Calculated properties

- Mo [Im-3m, cubic], C-N interstitial pair, supercell: 108 sites, separation: 2.85 Å, shared host neighbors: 2, Mo neighbors: 6 for C, 6 for N: r²SCAN (remark: not checked against measurements; the interaction reaches far, so further shells and periodic images may matter) binding energy (positive if they attract) 0.351 eV